slab model of the orthorhombic Pca21 ZrO2 (100) surface (free-standing, 6 cation layers), polar along c, each face carrying 2 H2O per 26 Å² surface cell | r²SCAN+rVV10 (remark: not checked against measurements) | σ_surf along the 5.06 Å cell vector (tension-positive convention): 0.36 N/m | surface stress component perpendicular to the 5.06 Å axis (positive in tension): -1.16 N/m | magnitude of the surface shear stress along the 5.06 Å cell edge: 1.22 N/m